| formula | system | theory | remark | result |
|---|---|---|---|---|
| OH-terminated monoclinic HfO2(-111) (2.3 terminal and 2.3 bridging OH nm⁻²) | MoO2Cl2 adsorbed on a full inhibitor layer of (dimethylamino)trimethylsilane (bound by SiMe3(NMe2) + H* → SiC3H9* + C2H7N; 3.1 per nm²), in-plane cell area 1.31 nm² | ωB97M-V//r2SCAN+rVV10 | not checked against measurements | molecular E_ads, negative for exothermic adsorption -0.42 eV |
| clean C54-TiSi2(001) | H2O adsorbed on a full inhibitor layer of butanethiol (bound by BuSH → C4H9S* + H*; 5.1 per nm²), in-plane cell area 1.57 nm² | r2SCAN+rVV10 | this method missed its lab check on layers' densities and losses; the slab has a lower form | molecular E_ads, negative for exothermic adsorption -0.24 eV |
| clean Pt(111) surface | reaction [C4H9O3P]H* + HfCl4 → [C4H9O3P]HfCl3* + HCl at a full inhibitor layer of butylphosphonic acid (bound by BuPO3H2 → PC4H10O3* + ½ H2; 4.8 per nm²), surface cell area 1.67 nm², p = 10 Pa | transition-state theory on r2SCAN+rVV10 | not checked against measurements; from a constrained structure, not a true saddle; with estimated vibrations | k_B T² d ln k/dT for the reaction from the adsorbed state at 250 °C 0.74 eV; log10 of the attempt frequency for reaction from the adsorbed state in s⁻¹ at 250 °C 13.1; log10 of the surface reaction rate constant relative to the adsorbed state, k in s⁻¹, T = 250 °C 6.0; log10 of the fraction of impinging molecules that react at 250 °C -2.4 |
| TiN(111), with a full layer of O in the places of the next N, and H on one O in three, carrying the product of Ru(chd)(CO)3 → Ru(chd)(CO)2* + CO | reaction Ru(chd)(CO)2* + H2 → Ru(chd)(CO)(H2)* + CO, 0.93 nm² cell | r2SCAN+rVV10 | not checked against measurements | reaction energy before product desorption, relative to the separated reactants 1.23 eV; overall reaction energy, separated reactants to separated products 1.50 eV; product desorption energy 0.27 eV |
| clean Co(0001) surface | reaction Ru(EtCp)2 → Ru(EtCp)* + EtCp* (Ru(EtCp)2 = bis(ethylcyclopentadienyl)ruthenium) at a full inhibitor layer of bis(dimethylamino)dimethylsilane (bound by SiMe2(NMe2)2 → SiC6H17N2* + ½ H2; 0.7 per nm²), in-plane cell area 1.47 nm² | rev-vdW-DF2//r2SCAN+rVV10 | not checked against measurements; from a constrained structure, not a true saddle; the inhibitors move aside, over an unknown barrier | activation energy E_a referenced to the adsorbed state 0.43 eV |
| amorphous SiO2 surface bearing 4.1 OH groups per nm² | tricarbonyl(trimethylenemethane)ruthenium adsorbed on a full inhibitor layer of (dimethylamino)dimethyl(octyl)silane (bound by SiMe2(nOct)(NMe2) + H* → SiC10H23* + C2H7N; 2.8 per nm²), in-plane cell area 1.45 nm² | transition-state theory on ωB97M-V//r2SCAN+rVV10 | not checked against measurements; one patch of a glass that a learned potential made; the slab has a lower form; with estimated vibrations | Arrhenius activation energy of molecular desorption at 250 °C 0.75 eV; decadic logarithm of the molecular desorption rate constant in s⁻¹ at 150 °C 8.6; decadic logarithm of the molecular desorption rate constant in s⁻¹ at 250 °C 10.3; decadic logarithm of the molecular desorption rate constant in s⁻¹ at 350 °C 11.5 |
| amorphous Ta2O5 with 4.7 OH per nm² | reaction Ru(PhEt)(Et-chd) → RuC8H12* + C8H10* (and then C8H10 leaves to the gas; Ru(PhEt)(Et-chd) = (1-ethyl-1,4-cyclohexadiene)(ethylbenzene)ruthenium), 1.27 nm² cell, gas at 10 Pa | transition-state theory on HSE06-D3(BJ)//r2SCAN+rVV10 | r2SCAN+rVV10 missed its lab check on sticking probabilities; a lower path may exist; crowded by its periodic images; one patch of a glass that a learned potential made; the saddle may be that of another motion; the slab has a lower form | k_B T² d ln k/dT for the reaction from the adsorbed state at 250 °C 1.90 eV; log10 of the surface reaction rate constant relative to the adsorbed state, k in s⁻¹, T = 250 °C -4.8; log10 of the backward rate constant (s⁻¹) at 250 °C 6.1; log10 of the fraction of impinging molecules that react at 250 °C -8.1 |
| amorphous TiO2 with 4.1 OH per nm², carrying the product of O-H* + Ru(chd)(CO)3 → O-Ru(CO)3(chd·H)* | H2 adsorbed, in-plane cell area 1.46 nm² | rev-vdW-DF2//r2SCAN+rVV10 | not checked against measurements; one patch of a glass that a learned potential made | molecular E_ads, negative for exothermic adsorption -0.10 eV |
| clean Ru(0001) surface | reaction CCTBA → Co2(CO)5(C6H10)* + CO* (CCTBA = dicobalt hexacarbonyl tert-butylacetylene) at a full inhibitor layer of butanethiol (bound by BuSH → C4H9S* + ½ H2; 5.7 per nm²), surface cell area 1.57 nm², p = 10 Pa | transition-state theory on rev-vdW-DF2//r2SCAN+rVV10 | not checked against measurements; a surface atom is drawn up, over an unknown barrier; from a constrained structure, not a true saddle; the final products' energy is unknown; the inhibitors move aside, over an unknown barrier; with estimated vibrations | log10(r_net / s⁻¹) per site at 150 °C, competing reactions neglected -68.1; log10(r_net / s⁻¹) per site at 250 °C, competing reactions neglected -56.2; log10(r_net / s⁻¹) per site at 350 °C, competing reactions neglected -48.0 |
| 4H-SiC(0001), with one OH on each top Si atom | reaction Mo(PhEt)2 → Mo(PhEt)* + PhEt (Mo(PhEt)2 = bis(ethylbenzene)molybdenum), 0.98 nm² cell | r2SCAN+rVV10 | not checked against measurements; on the hexagonally stacked one of this polytype's two terraces | overall reaction energy, separated reactants to separated products 1.10 eV |
| β-Si3N4(0001) with 6.0 OH and 6.0 NH per nm², carrying the product of O-H* + Mo(NtBu)2(NMe2)2 → O-Mo(NtBu)2(NMe2)* + HNMe2 | reaction Mo(NtBu)2(NMe2)* + H2 → MoH(NtBu)(NHtBu)(NMe2)*, in-plane cell area 1.50 nm² | ωB97M-V//r2SCAN+rVV10 | not checked against measurements; the precursor's own reaction is doubtful; the slab has a lower form | reaction energy before product desorption, relative to the separated reactants -0.07 eV |
| a-Al2O3 surface covered with fluorine at 7.2 atoms/nm² | bis(ethylcyclopentadienyl)ruthenium adsorbed on a full inhibitor layer of aniline (bound by aniline → aniline*; 0.9 per nm²), in-plane cell area 1.11 nm² | HSE06-D3(BJ)//r2SCAN+rVV10 | not checked against measurements; one patch of a glass that a learned potential made; the slab has a lower form | molecular E_ads, negative for exothermic adsorption -1.00 eV |
| Si(100)-(2×1), with one H on each dimer atom, carrying the product of Ru(dmbd)(CO)3 → Ru(dmbd)(CO)2* + CO | reaction Ru(dmbd)(CO)2* + H2 → Ru(dmbd)(CO)(H2)* + CO, 1.18 nm² cell, gas at 10 Pa | transition-state theory on HSE06-D3(BJ)//r2SCAN+rVV10 | not checked against measurements; other bonds change too | log10 of the surface reaction rate constant relative to the adsorbed state, k in s⁻¹, T = 250 °C -6.3 |
| amorphous WO3 with 4.1 OH per nm² (a model of tungsten's native oxide), carrying the product of O-H* + Ru(EtCp)(NC4H4) → O-Ru(EtCp)* + pyrrole | reaction Ru(EtCp)* + H2 → RuH(EtCp)* + H* (with that H on an atom that held the fragment), in-plane cell area 1.46 nm² | optB88-vdW//r2SCAN+rVV10 | not checked against measurements; includes a rearrangement of the surface; one patch of a glass that a learned potential made; the reference surface relaxed to a lower form | activation energy E_a referenced to the adsorbed state 1.33 eV |
| clean W(110) surface | reaction Ru(tmm)(CO)3 → Ru(tmm)(CO)3* (between the inhibitors; Ru(tmm)(CO)3 = tricarbonyl(trimethylenemethane)ruthenium) at a full inhibitor layer of butanal (bound by butanal → C4H7O* + ½ H2; 4.0 per nm²), less one molecule per cell,, in-plane cell area 1.48 nm² | optB88-vdW//r2SCAN+rVV10 | not checked against measurements; the inhibitors move aside, over an unknown barrier; the top may be a constrained point on the way into the layer; the top may be too high | apparent barrier (transition state vs. separated reactants) 0.55 eV; activation energy E_a referenced to the adsorbed state 1.57 eV |
| amorphous MoO3 with 4.1 OH per nm² (a model of molybdenum's native oxide) | HfCl4 adsorbed on a full inhibitor layer of ethanol (bound by EtOH + OH* → C2H5O* + H2O; 3.4 per nm²), 1.46 nm² cell | transition-state theory on rev-vdW-DF2//r2SCAN+rVV10 | not checked against measurements; one patch of a glass that a learned potential made; with estimated vibrations | Arrhenius activation energy of molecular desorption at 250 °C 1.43 eV; decadic logarithm of the molecular desorption rate constant in s⁻¹ at 150 °C 0.7; decadic logarithm of the molecular desorption rate constant in s⁻¹ at 250 °C 4.0; decadic logarithm of the molecular desorption rate constant in s⁻¹ at 350 °C 6.2 |